Computed values

[DFT-LDA] rutile-phase TiO₂ with 1 substitutional Zr on the Ti sublattice per 8-formula-unit supercell, coherent (110) epitaxy on SnO₂, film symmetry Cm, indexed on the ideal rutile cell with a ≤ b (remark: not checked against measurements; functionals give different space groups; for one orientation of the dopants; undoped rutile TiO2 comes out much too soft; includes local shifts around the defects): mean polar displacement of Ti along a = 0.015 Å, mean polar displacement of Ti along b = 0.015 Å, mean polar displacement of Ti along c = 0.155 Å
[DFT (PBEsol)] rutile-phase TiO₂ with 1 substitutional Ge on the Ti sublattice per 8-formula-unit supercell, (110) film coherently strained to SnO₂, space group P1, ideal rutile axes with a ≤ b (remark: not checked against measurements; for one orientation of the dopants; undoped rutile TiO2 comes out much too soft; includes local shifts around the defects): mean polar displacement of Ti along a = 0.043 Å, mean polar displacement of Ti along b = 0.033 Å, mean polar displacement of Ti along c = 0.129 Å
[DFT-LDA] Be-doped rutile TiO₂ with 1 Be replacing Ti and 2 interstitial H per 8 formula units, most stable configuration found, cell and ions fully relaxed, P1 symmetry, ideal rutile axes (a ≤ b) (remark: not checked against measurements; the rutile cell is partly reconstructed; undoped rutile TiO2 comes out much too soft; includes local shifts around the defects): mean polar displacement of Ti along a = 0.012 Å, mean polar displacement of Ti along b = 0.035 Å, mean polar displacement of Ti along c = 0.057 Å
[DFT-LDA] anatase TiO2 with 2 Sb for Ti and 2 N for O in 8 formula units, lowest arrangement found, stress-free, space group Pmm2, the ideal anatase cell's axes a ≤ b (remark: not checked against measurements; functionals disagree on whether it's polar; includes local shifts around the defects): mean polar displacement of Ti along a = 0.000 Å, mean polar displacement of Ti along b = 0.000 Å, mean polar displacement of Ti along c = 0.036 Å
[DFT (PBEsol)] 8-formula-unit SrTiO₃ perovskite supercell with 3 Y substituted for Sr and 3 Al for Ti, SQS, no configurational averaging, zero stress, space group: P1, pseudocubic axes: a ≤ b ≤ c (remark: not checked against measurements; omits the quantum motion that keeps real SrTiO3 non-polar; includes local shifts around the defects): mean polar displacement of Ti along a = 0.004 Å, mean polar displacement of Ti along b = 0.032 Å, mean polar displacement of Ti along c = 0.029 Å
[r²SCAN+rVV10] Ba-doped SrTiO₃ perovskite (3 Ba replacing Sr per 4 f.u.), lowest arrangement found, (001) film at +3% biaxial strain, space group Pmm2, pseudocubic axes a ≤ b (remark: not checked against measurements; for one orientation of the dopants; omits the quantum motion that keeps real SrTiO3 non-polar; includes local shifts around the defects): mean polar displacement of Ti along a = 0.173 Å, mean polar displacement of Ti along b = 0.173 Å, mean polar displacement of Ti along c = 0.000 Å
[DFT (PBEsol)] rutile TiO₂/ZrO₂ (101) superlattice, 1/1 periodicity in cation planes, stress-free cell of Pc symmetry, with a, b and c following the ideal rutile axes (remark: not checked against measurements; undoped rutile TiO2 comes out much too soft): mean polar displacement of Ti along a = 0.141 Å, mean polar displacement of Ti along b = 0.000 Å, mean polar displacement of Ti along c = 0.077 Å
[r²SCAN+rVV10] perovskite SrTiO3 with 5 Ca for Sr in 8 formula units, one quasi-random cell, stress-free, space group Pm, pseudocubic axes a ≤ b ≤ c (remark: not checked against measurements; the perovskite cell's tilts and polarity may come from its cation order; omits the quantum motion that keeps real SrTiO3 non-polar; includes local shifts around the defects): mean polar displacement of Ti along a = 0.000 Å, mean polar displacement of Ti along b = 0.061 Å, mean polar displacement of Ti along c = 0.053 Å
[DFT (PBEsol)] a (111) superlattice of perovskite SrTiO3 and BaTiO3, 3 and 1 cation planes in turn, stress-free, space group Cm, pseudocubic axes a ≤ b ≤ c (remark: not checked against measurements; its symmetry isn't settled; omits the quantum motion that keeps real SrTiO3 non-polar): mean polar displacement of Ti along a = 0.058 Å, mean polar displacement of Ti along b = 0.064 Å, mean polar displacement of Ti along c = 0.070 Å
[DFT (PBEsol)] perovskite SrTiO3 with 1 Ba for Sr in 4 formula units, (001) film at -2% biaxial strain, space group Cmm2, pseudocubic axes a ≤ b (remark: not checked against measurements; for one orientation of the dopants; omits the quantum motion that keeps real SrTiO3 non-polar; includes local shifts around the defects): mean polar displacement of Ti along a = 0.000 Å, mean polar displacement of Ti along b = 0.000 Å, mean polar displacement of Ti along c = 0.152 Å
[DFT-LDA] N-doped rutile TiO₂ with 1 N replacing O and 1 interstitial H per 8 formula units, lowest-energy configuration found, relaxed to zero stress, space group Cm, parent rutile axes with a ≤ b (remark: not checked against measurements; undoped rutile TiO2 comes out much too soft; includes local shifts around the defects): mean polar displacement of Ti along a = 0.049 Å, mean polar displacement of Ti along b = 0.024 Å, mean polar displacement of Ti along c = 0.000 Å, ionic polarization from formal charges = 11.0 μC/cm²
[DFT-LDA] In-doped rutile TiO₂ with 2 In replacing Ti and 2 interstitial H per 8 formula units, lowest arrangement found, stress-free, space group Ima2, the ideal rutile cell's axes a ≤ b (remark: not checked against measurements; undoped rutile TiO2 comes out much too soft; includes local shifts around the defects): mean polar displacement of Ti along a = 0.046 Å, mean polar displacement of Ti along b = 0.046 Å, mean polar displacement of Ti along c = 0.000 Å, ionic polarization from formal charges = 8.7 μC/cm²
[r²SCAN+rVV10] rutile TiO2, (100) film clamped to the lattice of IrO2, space group Pnn2, the ideal rutile cell's axes (remark: not checked against measurements; undoped rutile TiO2 comes out much too soft): mean polar displacement of Ti along a = 0.000 Å, mean polar displacement of Ti along b = 0.000 Å, mean polar displacement of Ti along c = 0.212 Å
[r²SCAN+rVV10] 8-formula-unit SrTiO₃ perovskite supercell with 1 La substituted for Sr and 1 Al for Ti, SQS, no configurational averaging, zero stress, space group: P1, pseudocubic axes: a ≤ b ≤ c (remark: not checked against measurements; omits the quantum motion that keeps real SrTiO3 non-polar; includes local shifts around the defects): mean polar displacement of Ti along a = 0.000 Å, mean polar displacement of Ti along b = 0.005 Å, mean polar displacement of Ti along c = 0.007 Å
[DFT (PBEsol)] (Sr, F) co-doped rutile TiO₂ with 1 Sr replacing Ti and 2 F replacing O in 16 formula units, most stable configuration found, cell and ions fully relaxed, P1 symmetry, ideal rutile axes (a ≤ b) (remark: not checked against measurements; the rutile cell can't hold a distortion that may lower it; undoped rutile TiO2 comes out much too soft; includes local shifts around the defects): mean polar displacement of Ti along a = 0.003 Å, mean polar displacement of Ti along b = 0.055 Å, mean polar displacement of Ti along c = 0.017 Å
[DFT-LDA] TiO₂ in its rutile form, (110) film at +3% biaxial strain, space group Ima2, the ideal rutile cell's axes a ≤ b (remark: not checked against measurements; undoped rutile TiO2 comes out much too soft): mean polar displacement of Ti along a = 0.000 Å, mean polar displacement of Ti along b = 0.000 Å, mean polar displacement of Ti along c = 0.055 Å
[DFT (PBEsol)] anatase TiO₂:Mg,Ta (1 Mg and 2 Ta at Ti sites, 8-formula-unit cell), lowest-energy configuration found, zero stress, space group Cm, ideal anatase axes with a ≤ b (remark: not checked against measurements; includes local shifts around the defects): mean polar displacement of Ti along a = 0.000 Å, mean polar displacement of Ti along b = 0.013 Å, mean polar displacement of Ti along c = 0.028 Å
[DFT-LDA] perovskite SrTiO3 with 4 Ba for Sr in 8 formula units, one quasi-random cell, (111) film at +2% biaxial strain, space group Cc, pseudocubic axes a ≤ b ≤ c (remark: not checked against measurements; for one orientation of the dopants; omits the quantum motion that keeps real SrTiO3 non-polar; includes local shifts around the defects): mean polar displacement of Ti along a = 0.081 Å, mean polar displacement of Ti along b = 0.081 Å, mean polar displacement of Ti along c = 0.102 Å
[r²SCAN+rVV10] (Ba, F) co-doped rutile TiO₂ with 1 Ba replacing Ti and 2 F replacing O in 16 formula units, most stable configuration found, cell and ions fully relaxed, P1 symmetry, ideal rutile axes (a ≤ b) (remark: not checked against measurements; the rutile cell is partly reconstructed; the rutile cell can't hold a distortion that may lower it; undoped rutile TiO2 comes out much too soft; includes local shifts around the defects): mean polar displacement of Ti along a = 0.012 Å, mean polar displacement of Ti along b = 0.066 Å, mean polar displacement of Ti along c = 0.032 Å, ionic polarization from formal charges = 14.2 μC/cm²
[r²SCAN+rVV10] anatase TiO₂ supercell of 8 formula units with 1 Ti replaced by Y and 1 Li added interstitially, lowest in energy of the arrangements tried, cell shape and volume relaxed, space group P1, parent anatase cell axes with a ≤ b (remark: not checked against measurements; functionals give different space groups; includes local shifts around the defects): mean polar displacement of Ti along a = 0.028 Å, mean polar displacement of Ti along b = 0.012 Å, mean polar displacement of Ti along c = 0.067 Å
[DFT (PBEsol)] perovskite-phase SrTiO₃, (111) film at 0% biaxial strain, space group Cc, pseudocubic axes a ≤ b ≤ c (remark: not checked against measurements; functionals disagree on whether it's polar; its symmetry isn't settled; omits the quantum motion that keeps real SrTiO3 non-polar): mean polar displacement of Ti along a = 0.051 Å, mean polar displacement of Ti along b = 0.050 Å, mean polar displacement of Ti along c = 0.050 Å
[r²SCAN+rVV10] 4-formula-unit SrTiO₃ perovskite supercell with 1 La substituted for Sr and 1 Al for Ti, lowest arrangement found, (001) film clamped to the lattice of SrMoO3, space group P1, pseudocubic axes a ≤ b (remark: not checked against measurements; for one orientation of the dopants; omits the quantum motion that keeps real SrTiO3 non-polar; includes local shifts around the defects): mean polar displacement of Ti along a = 0.070 Å, mean polar displacement of Ti along b = 0.053 Å, mean polar displacement of Ti along c = 0.005 Å
[DFT-LDA] anatase TiO2 with 4 interstitial H and 1 Ti vacancy in 8 formula units, lowest in energy of the arrangements tried, cell shape and volume relaxed, space group P1, parent anatase cell axes with a ≤ b (remark: not checked against measurements; includes local shifts around the defects): mean polar displacement of Ti along a = 0.000 Å, mean polar displacement of Ti along b = 0.021 Å, mean polar displacement of Ti along c = 0.018 Å, ionic polarization from formal charges = 5.1 μC/cm²
[DFT (PBEsol)] perovskite BaTiO3, (110) film at -2% biaxial strain, space group Amm2, pseudocubic axes a ≤ b (remark: not checked against measurements): mean polar displacement of Ti along a = 0.108 Å, mean polar displacement of Ti along b = 0.108 Å, mean polar displacement of Ti along c = 0.000 Å